First-principles data

the TiBr$_{4}$ adsorbate on the Si termination of TiSi$_{2}$(111) (C54 structure) with an existing chlorine adlayer of 10.3 atoms nm⁻² (in-plane cell area 1.36 nm²) was studied in rev-vdW-DF2 (remark: the surface itself rearranges; the layer rearranges into a lower form than its reference; it may split as it lands; the layer has a lower arrangement that the search missed; may include a further rebuilding of the surface), where its Ti-Br bond length within the adsorbate equals 2.33 Å.